We ran derived from HSE06, and from the study of doping limits (r²SCAN, against HSE06's band edges) on LiAgZnGeO4 [Pc] and found that its energy difference between the n-type and p-type doping limits is 0.95 eV. When Ga3AsS3 [Pmn21] is calculated with derived from HSE06, and from the study of doping limits (r²SCAN+rVV10, against HSE06's band edges), the energy difference between the n-type and p-type doping limits is 0.87 eV. We ran derived from HSE06, and from the study of doping limits (r²SCAN+rVV10, against HSE06's band edges) on Ag3NbS4 [P-43m] and found that its energy difference between the n-type and p-type doping limits is 1.53 eV.